DFT results

C8H8N2O4S2 (P-1, No. 2) by r2SCAN+rVV10 shifted to the HSE06 gap -> static index of refraction (electronic only) 1.73, clamped-ion dielectric permittivity ε(∞) 2.99, RI at 589 nm 1.76, long-wavelength birefringence 0.207, birefringence at 589 nm 0.233, Abbe coefficient 30
CrPt8 (I4/mmm) by r²SCAN -> average Bader charge of Cr 1.23 e, average Bader charge of Pt -0.15 e
Ni4RhPd4 (I4/mmm, No. 139) by r²SCAN -> formation energy 0.03 eV atom⁻¹
Ba3Cu2Ga3 (C2/m, No. 12) by r²SCAN -> optical absorption per unit volume of a small spherical particle in water between 400 and 700 nm 32 μm²/μm³, optical absorption per unit volume of a small spherical particle in water between 700 and 1350 nm 6.6 μm²/μm³
Zr5Ga (P-62m) by r²SCAN -> density of states at the Fermi level 0.76 per eV per atom
SrI2 (Pnma) by r2SCAN+rVV10 shifted to the HSE06 gap -> direct-transition absorption onset at α = 1 × 10⁴ cm⁻¹ 5.07 eV, calculated absorption onset energy minus bandgap 0.37 eV, direct-transition absorption onset at α = 10 × 10⁴ cm⁻¹ 5.28 eV, direct absorption coefficient at 589 nm 0.00 per μm, ideal solar cell efficiency for a 0.5 μm thick absorber with direct absorption only 0.0 %
CaAuP (Pnma, No. 62) by r²SCAN -> electron effective mass for density of states calculations 0.59 m_e, effective conduction band density of states (300 K) 1.1e+19 per cm³, energy separation to the next conduction band 0.49 eV, hole effective mass 0.80 m_e, density of states effective mass of holes 2.1 m_e, effective density of states for holes at T = 300 K 7.5e+19 per cm³
Ca2Rh3Ir3B4 (P2/m, No. 10) by r²SCAN -> single-crystal elastic constant C11 377 GPa, single-crystal elastic constant C12 119 GPa, single-crystal elastic constant C13 152 GPa, single-crystal elastic constant C22 465 GPa, single-crystal elastic constant C23 125 GPa, single-crystal elastic constant C33 390 GPa
V2PdC (P63/mmc, No. 194) by r²SCAN -> ρλ product along the least favorable axis 14.3 ×10⁻¹⁶ Ω m²
CmPO4 (P21/c, No. 14) by r²SCAN -> ΔE_hull 0.0 meV/atom, atomization energy per atom 6.25 eV atom⁻¹, D_calc 7.77 g/cm^3, net magnetisation 0.00 μB per formula unit, formation energy with SOC -3.139 eV atom⁻¹
ZrBi3 (Cmcm, No. 63) by r2SCAN+rVV10 -> interband imaginary permittivity ε″ at 3 eV 20, interband imaginary permittivity ε″ at 5 eV 8.6
Ni8GaP2 (P-1, No. 2) by r²SCAN -> formation energy -0.38 eV atom⁻¹